When B$_2$AlAsSb$_2$ (space group P3m1, no. 156) is calculated with DFT-PBEsol, the Θ$_D$ (elastic) is 420.8 K.

Experiment gives CdSe (P63mc) a Debye temperature of 180 K. When wurtzite CdSe is calculated with DFT-r2SCAN, the Θ$_D$ (elastic) is 180.9 K.

We ran DFT (LDA) on NiAs-type TiAs (space group P63/mmc) (started as NiAs type) and found that its Θ$_D$ (elastic) is 447.7 K.

When Ga3PAs2 (space group Imm2) is calculated with GFN1-xTB (tight binding), the Θ$_D$ (elastic) is 306.4 K.

We ran DFT-PBEsol on MgB2ZrO6 (space group R-3) and found that its Θ$_D$ (elastic) is 686.0 K.

When NbScC$_2$ (space group P4/mmm, no. 123) is calculated with MACE-MPA-0 (machine-learned potential), the Θ$_D$ (elastic) is 759.3 K.

We ran PET-OMAD-S (machine-learned potential) on MoNbN$_2$ (space group P$\bar{3}$m1, no. 164) and found that its Θ$_D$ (elastic) is 728.4 K.

When Pb3Si (space group P-4m2) is calculated with DFT-r2SCAN, the Θ$_D$ (elastic) is 124.3 K.

When MnZnTe$_2$ (space group C2/m, no. 12) is calculated with MACE-MPA-0 (machine-learned potential), the Θ$_D$ (elastic) is 220.9 K.

When Ga$_3$PAsSb (space group Imm2, no. 44) is calculated with PET-OMat-S (machine-learned potential), the Θ$_D$ (elastic) is 303.9 K.

When HfTiN2 (space group Pmmn) is calculated with DFT-r2SCAN, the Θ$_D$ (elastic) is 595.4 K.

We ran DFT-PBEsol on CuPtLi (space group Imma, no. 74) and found that its Θ$_D$ (elastic) is 328.0 K.

When GaIn$_2$P$_3$ (space group P3m1, no. 156) is calculated with DFT-r2SCAN, the Θ$_D$ (elastic) is 339.4 K.

We ran DFT-PBEsol on ScZn2 (space group I4/mmm) and found that its Θ$_D$ (elastic) is 366.5 K.

We ran DFT-PBEsol on ordered In$_{0.75}$Al$_{0.25}$Sb (space group Pmm2, no. 25) and found that its Θ$_D$ (elastic) is 209.5 K.

When Hf$_2$ZrN$_4$ (space group R3m, no. 160) is calculated with DFT-PBEsol, the Θ$_D$ (elastic) is 446.5 K.

We ran DFT (LDA) on ordered Sn$_{1.5}$Ge$_{0.5}$C (space group I$\bar{4}$m2, no. 119) and found that its Θ$_D$ (elastic) is 385.6 K.

We ran DFT-PBE on YSc2InN4 (space group I-4m2) and found that its Θ$_D$ (elastic) is 639.1 K.

When ZrSiN$_2$O (space group P2$_1$, no. 4) is calculated with DFT-PBE, the Θ$_D$ (elastic) is 448.9 K and the direction-averaged hole mass m$_h$ (harmonic mean) is 2.904 m₀.

We ran DFT-PBEsol on Zr$_3$N$_4$ (space group Fd$\bar{3}$m, no. 227) and found that its Θ$_D$ (elastic) is 533.8 K.

We ran PET-OMat-S+D3(BJ) (machine-learned potential) on ordered In$_{0.5}$Ga$_{0.375}$Al$_{0.125}$N (space group Pm, no. 6) and found that its Θ$_D$ (elastic) is 481.4 K.

We ran DFT (LDA) on ordered KCaAs$_{0.5}$P$_{0.5}$ (space group P4mm, no. 99) and found that its Θ$_D$ (elastic) is 234.7 K.

When SnGe9 (space group Imm2) is calculated with PET-MAD-S 1.6 (machine-learned potential), the Θ$_D$ (elastic) is 289.8 K.

When NiCo3 (space group Pm-3m) is calculated with DFT-r2SCAN, the Θ$_D$ (elastic) is 476.6 K.